DFT results

Ba4 Br5 Sb1 (space group C2/m), (110) surface plane, 4.7-Å-thick slab; LDA; CBM depth below vacuum: 3.48 eV
CoPtPdNi (space group I-4m2), (100) surface, 7.5 Å film; PBEsol; average nearest-neighbor distance ⟨d_NN⟩: 2.529 angstrom; distance between the top and bottom atomic planes of the slab: 5.790 angstrom; shortest nearest-neighbor distance: 2.498 angstrom
Lu2Pt (space group Pnma), (010) surface, 9.2 Å film; r2SCAN+SOC; N(E) within ~0.4 eV of E_F: 0.819 states/eV per atom
As1 Ga2 In5 Sb6 (space group Cm); r2SCAN; unit-cell parameter a: 19.60 angstrom; lattice parameter b: 4.507 angstrom; unit cell dimension c: 11.03 angstrom; β angle of the conventional unit cell: 111.8 °